First-principles data

## CoAu2AgIn [P3m1, #156]
PET-OMat-S (machine-learned potential) results
remark: without LO-TO splitting
highest phonon wavenumber at q = 0 (without LO–TO splitting): 187 cm⁻¹